Computed values

H/Si(110) (H-capped everywhere but the reacting site), band of the Si-Si stretch of SiH2 bonded to two Si (mixed with the Si-Si stretch of SiH3 bonded to Si; motion of the slab's own bonds; one mode per cell) at the reacting site before the step Si2H5* → SiH* + SiH4(g) (at two bonded surface atoms (Si-Si2H5 and Si-H)), supercell cross-section 1.3 nm²
functional: GGA-PBEsol
remark: less sure, as it couples to atoms that were held
vibrational frequency in the harmonic approximation: 449 cm⁻¹

α-cristobalite SiO2(101) slab bearing 4.9 single silanols (≡Si-OH) per square nanometer of surface, band of the O-H stretch of OH bonded to Si (2 modes per cell) at the reacting site before the step Hf-O-H* + ZrCl4 → Hf-O-ZrCl3* + HCl (earlier: HfCl4 binds at O-H and loses Cl as HCl, then H2O replaces the grafted group's Cl with OH, releasing HCl (three times)), supercell cross-section 1.6 nm²
functional: rev-vdW-DF2
remark: such values missed their lab check in r2SCAN+rVV10
intensity-weighted harmonic frequency ΣI_iω_i/ΣI_i: 3644 cm⁻¹